[a collision-limit estimate on ωB97M(2)//PBE0-D3(BJ)] gas-phase reaction ReCp(CO)2(PH3) → ReCp(CO)(PH3) + CO (remark: not checked against measurements; a ground state's spin is unsure): log10 of an upper bound on the high-pressure rate constant in s⁻¹ (200 °C) = -14.7, log10 of an upper bound on the high-pressure rate constant in s⁻¹ (300 °C) = -8.9, log10 of an upper bound on the high-pressure rate constant in s⁻¹ (400 °C) = -4.9
[a collision-limit estimate on ωB97M-V//PBE0-D3(BJ)] the gas-phase reaction [Mg(CF3)2]2 → 2 Mg(CF3)2 (remark: not checked against measurements; a species has a lower, rearranged form): log10 of an upper bound on the high-pressure rate constant in s⁻¹ (200 °C) = -2.1, log10 of an upper bound on the high-pressure rate constant in s⁻¹ (300 °C) = 1.5, log10 of an upper bound on the high-pressure rate constant in s⁻¹ (400 °C) = 4.1
[a collision-limit estimate on ωB97M-V//PBE0-D3(BJ)] gas-phase reaction TeClBr → TeCl + Br (remark: not checked against measurements; spin-orbit coupling is treated only roughly): log10 of an upper bound on the high-pressure rate constant in s⁻¹ (200 °C) = -5.7, log10 of an upper bound on the high-pressure rate constant in s⁻¹ (300 °C) = -2.0, log10 of an upper bound on the high-pressure rate constant in s⁻¹ (400 °C) = 0.5
[a collision-limit estimate on CCSD(T)//PBE0-D3(BJ)] gas-phase reaction WCl5(PH3) → WCl5 + PH3 (remark: not checked against measurements; spin-orbit coupling is treated only roughly): log10 of an upper bound on the high-pressure rate constant in s⁻¹ (200 °C) = 9.8, log10 of an upper bound on the high-pressure rate constant in s⁻¹ (300 °C) = 11.0, log10 of an upper bound on the high-pressure rate constant in s⁻¹ (400 °C) = 11.8
[a collision-limit estimate on CCSD(T)//PBE0-D3(BJ)] gas-phase reaction In(thd) → In + thd, thd: 2,2,6,6-tetramethyl-3,5-heptanedionato (remark: not checked against measurements; spin-orbit coupling is treated only roughly): log10 of an upper bound on the high-pressure rate constant in s⁻¹ (200 °C) = -24.4, log10 of an upper bound on the high-pressure rate constant in s⁻¹ (300 °C) = -17.0, log10 of an upper bound on the high-pressure rate constant in s⁻¹ (400 °C) = -11.8
[a collision-limit estimate on r2SCAN-D4//PBE0-D3(BJ)] gas-phase reaction Ti(NMe2)3(OAc) → Ti(NMe2)3 + OAc (remark: not checked against measurements): log10 of an upper bound on the high-pressure rate constant in s⁻¹ (200 °C) = -31.4, log10 of an upper bound on the high-pressure rate constant in s⁻¹ (300 °C) = -22.5, log10 of an upper bound on the high-pressure rate constant in s⁻¹ (400 °C) = -16.2
[a collision-limit estimate on ωB97M(2)//PBE0-D3(BJ)] gas-phase reaction [Y(OMe)3]2 → 2 Y(OMe)3 (remark: not checked against measurements): log10 of an upper bound on the high-pressure rate constant in s⁻¹ (200 °C) = -6.9, log10 of an upper bound on the high-pressure rate constant in s⁻¹ (300 °C) = -2.0, log10 of an upper bound on the high-pressure rate constant in s⁻¹ (400 °C) = 1.5
[a collision-limit estimate on ωB97M-V//PBE0-D3(BJ)] gas-phase reaction SiMe3(NHSiMe3) → SiMe3 + NHSiMe3 (remark: not checked against measurements): log10 of an upper bound on the high-pressure rate constant in s⁻¹ (200 °C) = -33.7, log10 of an upper bound on the high-pressure rate constant in s⁻¹ (300 °C) = -24.3, log10 of an upper bound on the high-pressure rate constant in s⁻¹ (400 °C) = -17.7
[a collision-limit estimate on PBE0-D3(BJ)] the gas-phase reaction Zn(mmp)2 → Zn(mmp) + mmp, mmp: 1-methoxy-2-methyl-2-propoxo (remark: not checked against measurements): log10 of an upper bound on the high-pressure rate constant in s⁻¹ (200 °C) = -20.2, log10 of an upper bound on the high-pressure rate constant in s⁻¹ (300 °C) = -12.9, log10 of an upper bound on the high-pressure rate constant in s⁻¹ (400 °C) = -7.8
[a collision-limit estimate on ωB97M(2)//PBE0-D3(BJ)] gas-phase reaction SiMeCl3 → SiCl3 + Me (remark: not checked against measurements): log10 of an upper bound on the high-pressure rate constant in s⁻¹ (200 °C) = -25.6, log10 of an upper bound on the high-pressure rate constant in s⁻¹ (300 °C) = -17.9, log10 of an upper bound on the high-pressure rate constant in s⁻¹ (400 °C) = -12.5
[a collision-limit estimate on ωB97M-V//PBE0-D3(BJ)] gas-phase reaction WOCl4(OMe2) → WOCl4 + Me2O (remark: not checked against measurements): log10 of an upper bound on the high-pressure rate constant in s⁻¹ (200 °C) = 10.3, log10 of an upper bound on the high-pressure rate constant in s⁻¹ (300 °C) = 11.6, log10 of an upper bound on the high-pressure rate constant in s⁻¹ (400 °C) = 12.5
[a collision-limit estimate on r2SCAN-D4//PBE0-D3(BJ)] the gas-phase reaction VCl2 → VCl + Cl (remark: not checked against measurements): log10 of an upper bound on the high-pressure rate constant in s⁻¹ (200 °C) = -34.1, log10 of an upper bound on the high-pressure rate constant in s⁻¹ (300 °C) = -25.2, log10 of an upper bound on the high-pressure rate constant in s⁻¹ (400 °C) = -18.9
[a collision-limit estimate on PBE0-D3(BJ)] gas-phase reaction AuCl(thf) → AuCl + THF, thf: tetrahydrofuran (remark: not checked against measurements): log10 of an upper bound on the high-pressure rate constant in s⁻¹ (200 °C) = 3.1, log10 of an upper bound on the high-pressure rate constant in s⁻¹ (300 °C) = 5.7, log10 of an upper bound on the high-pressure rate constant in s⁻¹ (400 °C) = 7.5
[a collision-limit estimate on r2SCAN-D4//PBE0-D3(BJ)] the gas-phase reaction AlHI2 → AlI2 + H (remark: not checked against measurements): log10 of an upper bound on the high-pressure rate constant in s⁻¹ (200 °C) = -18.3, log10 of an upper bound on the high-pressure rate constant in s⁻¹ (300 °C) = -12.2, log10 of an upper bound on the high-pressure rate constant in s⁻¹ (400 °C) = -8.0
[a collision-limit estimate on r2SCAN-D4//PBE0-D3(BJ)] the gas-phase reaction GeCl3(OMe) → GeCl2(OMe) + Cl (remark: not checked against measurements): log10 of an upper bound on the high-pressure rate constant in s⁻¹ (200 °C) = -23.1, log10 of an upper bound on the high-pressure rate constant in s⁻¹ (300 °C) = -16.0, log10 of an upper bound on the high-pressure rate constant in s⁻¹ (400 °C) = -11.0
[a collision-limit estimate on r2SCAN-D4//PBE0-D3(BJ)] the gas-phase reaction Sc(OH)3 → Sc(OH)2 + OH (remark: not checked against measurements): log10 of an upper bound on the high-pressure rate constant in s⁻¹ (200 °C) = -39.7, log10 of an upper bound on the high-pressure rate constant in s⁻¹ (300 °C) = -29.8, log10 of an upper bound on the high-pressure rate constant in s⁻¹ (400 °C) = -22.8